Computed values

* hydrogenated amorphous silicon nitride (SiN:H) with 20% H (modelled as Si44N62H26), reaction Si-H + NH3 → Si-NH2 + H2 of one molecule with one Si-H bond, at one 1.48 Å bond picked as typical, with the attacked Si bonded to H at 1.48, N at 1.73, N at 1.74 and N at 1.81 Å, and the leaving H to 1 Si: rev-vdW-DF2 on r2SCAN+rVV10 geometries (remark: barely checked against measurements; the glass is a bond-switching model; probably about 0.2 eV too low, to judge by coupled cluster on molecules; includes a lasting rearrangement of the glass) ΔE‡ (relative to the separated gas molecule and glass) 1.78 eV
* the reaction CHCH(O)CHC* + O* → CCHCH(C)O* + OH* on Ir(111): r2SCAN+rVV10//rev-vdW-DF2 (remark: not checked against measurements) reaction energy at infinite separation of the adsorbed species 0.22 eV